Simulation summary

r²SCAN run on Ru2Al3 [I4/mmm], neutral Al vacancy, the lowest of the inequivalent Al sites, removed Al referred to the pure element (remark: not checked against measurements) finished: defect formation energy = 3.29 eV
ωB97X-D3(BJ) run on insertion channel of the gas-phase SiH2 + SiH2Cl2 reaction leading to SiH2ClSiH2Cl finished: Si–Cl distance in the product (broken bond) = 3.53 Å, Si–Cl Mayer bond order in the product (broken bond) = 0.03, Si-Si distance (new bond in the product) = 2.32 Å, Si-Si Mayer bond order (new bond in the product) = 0.93, product Si-Cl bond length (bond formed by the reaction) = 2.06 Å, Mayer bond order (MBO) of the newly formed Si–Cl bond in the product = 1.11
HSE06+rVV10 on r2SCAN+rVV10 geometries run on one Bi atom on free-standing single-layer h-BN with a tetravacancy (one N and its three neighbours) where O replaces each of the 6 rim atoms, relaxed adsorbed position, 68 atoms per periodic cell of the sheet finished: HOMO energy referenced to vacuum at the atom-bearing face = -5.07 eV, E_LUMO vs. vacuum level on the side with the atom = -2.46 eV
HSE06 on r2SCAN geometries run on amorphous 2:1:2 indium-gallium-zinc oxide, O atom (bonded to 1 In and 3 Zn at 1.92 to 2.07 Å), pristine, quenched model 1 (remark: such values missed their lab check; a learned potential made the glass; the sign means little, as η is near 1) finished: ¹⁷O C_Q = -1.64 MHz
HSE06 run on m-hafnium dioxide, Cu_i defect, charge-state-specific ground-state geometry (remark: not checked against measurements) finished: CTL (+1/-1) referenced to the valence band edge, cell volume changed hydrostatically by -1.5% = 4.906 eV, CTL (+1/-1) referenced to the valence band edge, cell volume changed hydrostatically by +1.5% = 4.815 eV, thermodynamic transition level ε(+1/-1) relative to the valence band maximum under -2% biaxial strain in the (001) plane = 5.024 eV, thermodynamic transition level ε(+1/-1) relative to the valence band maximum under +2% biaxial strain in the (001) plane = 4.763 eV, CTL (+1/-1) referenced to the valence band edge at -1% strain, uniaxial loading along [100] = 4.913 eV, CTL (+1/-1) referenced to the valence band edge at +1% strain, uniaxial loading along [100] = 4.789 eV
r²SCAN run on an O vacancy near the interface of amorphous ZrO2 on amorphous Al2O3, 5.2 Å into the amorphous Al2O3 from interface 2, at a site bonded to 3 Al, Fermi level at the VBM of amorphous ZrO2, against O2 molecules (remark: one site in one model; a lower structure may be missing; not checked against measurements) finished: E_f (q = +2) = 0.30 eV
PBEsol run on ZrO2:(Lu,Nb) in the polar Pca2₁ phase, on 6.25% and 6.25% of cation sites respectively, zero external stress, one Zr28Lu2Nb2O64 SQS supercell, one domain, index 1 for the long axis and 3 for the polar axis, pointing along P relative to fluorite (remark: not checked against measurements) finished: elastic stiffness C44 = 80 GPa, elastic stiffness C55 = 82 GPa, elastic stiffness C66 = 118 GPa
ωB97M-V//ωB97X-D3(BJ) run on the gas-phase reaction HfCpCl3 + Si(OOH)(OSiH3)3 → Hf(OOSi(OSiH3)3)Cl3 + CpH, second reactant: a molecular model of a hydroperoxide; surface modeled: silica (remark: not checked against measurements; another of the model's groups binds in the highest saddle, which may lie too low; part of the path wasn't followed, so the barrier may be higher) finished: singlet TS enthalpy relative to isolated reactants (T = 298 K) = 46.2 kJ/mol
DD-PBE0 on HSE06 geometries run on Si (elemental silicon), Zn_Si defect, charge 0, spin 1, about C3v symmetry, nucleus: Si with 3 Si at 2.33 to 2.35 Å and 1 Zn at 2.45 Å, 2.45 Å from the atom with the most spin, mean of 3 alike (remark: the ground state is unsure; sensitive to the k-mesh) finished: N↑ − N↓ in the atom's Voronoi cell = 0.200 electrons
r2SCAN-D4//ωB97X-D3(BJ) run on gaseous Ir(EtCp)⁻, quartet, anion of: (ethylcyclopentadienyl)iridium finished: electronic energy of the S = 1/2 state relative to the S = 3/2 state = 0.46 eV
scalar-relativistic LDA run on isolated neutral Mg–Hg atom pair, head-on impact, CM-frame energies, lowest electronic state obtained (remark: not checked against measurements) finished: distance of closest approach at 1 eV = 2.191 Å, distance of closest approach at 3 eV = 1.943 Å, distance of closest approach at 10 eV = 1.628 Å, distance of closest approach at 30 eV = 1.340 Å, distance of closest approach at 100 eV = 1.048 Å, distance of closest approach at 300 eV = 0.796 Å
ωB97M-V//ωB97X-D3(BJ) run on gaseous WCl5(SH), name: pentachloro(sulfanyl)tungsten (remark: not checked against measurements) finished: vertical ionisation energy (VIE) = 10.04 eV, adiabatic IE = 9.13 eV
HISS run on near-interface regular oxygen atom, a-SiO2 on a-InGaZnO4, 6.4 Å into the amorphous InGaZnO4 from interface 1, total charge +1, reaction: O-H → H on another O, sought towards the channel's middle (remark: one path at one site in one model; not checked against measurements) finished: activation energy of the reverse reaction = 0.38 eV
HSE06 (partly with r2SCAN force constants) + T-matrix and Boltzmann transport run on ZnO (zinc(II) oxide), oxygen vacancies, N_defect = 1E+20 cm-3, zero defect charge (remark: the same calculation in r2SCAN missed its lab check; the longest shear waves are probably too slow; a lower structure may have been missed; this charge state may not be the stable one) finished: avg. phonon-defect relaxation rate 1/τ_def (f = 0.5 THz) = 0.027 ns⁻¹, avg. phonon-defect relaxation rate 1/τ_def (f = 1 THz) = 0.32 ns⁻¹
HSE06 run on t-zirconium oxide, Ni_Zr defect, chemical potentials referenced to the elemental phases (remark: a hybrid suits this metal reservoir poorly; not checked against measurements) finished: E_form (E_F at midgap) = 7.88 eV, q minimizing the formation energy E_f(q) at E_F = E_g/2 above the VBM = -2 e, formation energy in the +4 charge state with the Fermi level at the valence band maximum = 3.92 eV, formation energy in the +3 charge state with the Fermi level at the valence band maximum = 5.18 eV, formation energy in the -1 charge state with the Fermi level at the valence band maximum = 11.69 eV, formation energy in the -2 charge state with the Fermi level at the valence band maximum = 13.62 eV
rev-vdW-DF2 run on one Y atom on suspended single-layer 1H-TaS2 with two vertically aligned S vacancies, one per face (remark: the same calculation in r2SCAN+rVV10 missed its lab check; a lower state that displaces an atom of the sheet isn't counted) finished: E_ads at the most favorable site, referenced to the isolated atom, positive for binding = 6.38 eV, ΔE at the most stable site vs. bulk Y = -2.15 eV, ΔE at the most stable site, relative to an adatom on the defect-free sheet = 0.28 eV
r2SCAN+rVV10 run on amorphous Al2O3 surface with an OH density of 7.2 nm⁻², reaction [C4H7O2]* + MoO2Cl2 → Cl* + [C4H7O2]MoO2Cl* at a full inhibitor layer of butanoic acid (bound by nPrCOOH + OH* → C4H7O2* + H2O; 4.5 per nm²), simulation cell cross-section 1.11 nm² (remark: an unconfirmed saddle; one patch of a glass that a learned potential made; the slab has a lower form) finished: Bader partial charge on the reacting Al atom in the transition-state structure = 2.58 e, Bader partial charge on the reacting O atom in the transition-state structure = -1.30 e, Bader partial charge on the reacting Mo atom in the transition-state structure = 2.54 e, Bader partial charge on the reacting Cl atom in the transition-state structure = -0.60 e
B2GP-PLYP-D3(BJ)//ωB97X-D3(BJ) run on gas-phase dissociative electron attachment e⁻ + Te(iPr)Cl → Te(iPr)⁻ + Cl (remark: not checked against measurements) finished: reaction threshold energy from thermochemistry at 0 K = 0.92 eV
r²SCAN run on low-density a-InGaZnO4 (ρ = 5.24 g/cm³), Zn atom (bonded to 5 O; to 4 O without the defect; 2.46 Å from the defect) at interstitial H (charge -1; as a hydroxyl; nearest metals Ga at 2.4 Å, Zn at 2.5 Å, Zn at 2.5 Å, In at 2.6 Å and In at 3.1 Å) (remark: such values missed their lab check; a learned potential made the glass; metals trap two of the electrons, and in HSE06 such forms are almost never as stable as charge +1; includes a lasting rearrangement of the glass) finished: ⁶⁷Zn quadrupole coupling C_Q (eQV_zz/h) = 33.6 MHz, EFG asymmetry parameter η = 0.18
r2SCAN+rVV10 on rescaled r2SCAN geometries run on Ta (tantalum metal) [Im-3m, cubic], F at a vacancy trap site, equilibrated vacancies, P_F2 = 1 bar, provided no compound phase forms (remark: not checked against measurements; beyond the dilute limit, so only a formal value) finished: log10 of the fluorine solubility (atoms per host atom) at 100 °C = 5.5, log10 of the fluorine solubility (atoms per host atom) at 400 °C = 1.7, log10 of the fluorine solubility (atoms per host atom) at 800 °C = -0.1
r2SCAN-D4/SMD//B3LYP-D4 run on the aqueous cleavage of the Ge-Si bond of Ge(SiH3)(OH)2-SiH3 (a cluster model of SiGe) by NH3, 3 further explicit waters, etchant at 1 mol/L, direct path with no adduct (remark: this method missed its lab check; the change with temperature is unreliable; ωB97M-V's barriers for Ge and SiGe are far above those from measured etch rates) finished: lg(k/s⁻¹) per bond from Eyring theory at 80 °C and c(etchant) = 1 mol/L = -9.0
TASK on r2SCAN geometries run on Si-doped ZnO (P63mc, 2.78% of Zn sites substituted, 1.2×10²¹ cm⁻³), periodic dopants in charge state q = 0, undoped lattice parameters from r2SCAN, w/o SOC (remark: the same calculation in HSE06 missed its lab check) finished: calculated Δ(E_C − E_V) on doping for the host-like band edges = -0.182 eV
ωB97M-V//r2SCAN+rVV10 run on SiH2(NHtBu)2 adsorbed on Ge(100)-(2×1), with one Cl on each dimer atom, adsorbed as the whole molecule, 0.39 per square nanometre (remark: not checked against measurements) finished: adsorption energy, negative when adsorption is favourable = -0.54 eV
r2SCAN+rVV10 run on slab model of the tetragonal Hf0.5Zr0.5O2 (001) surface (P42/nmc, free-standing, 8 cation layers), alternating Hf/Zr planes, 2 F substituting for each of 2 O per 26 Å² per side, indexed to a 3.6 × 3.6 × 5.2 Å cell (remark: not checked against measurements) finished: bulk energy of the parent phase with respect to monoclinic P21/c bulk = 94.5 meV per cation